{"compound": "CoPtSi4", "space_group": "R-3m", "system": "(11-20) surface, 5.8 Å film", "method": "DFT-PBEsol", "WF [eV]": 4.94}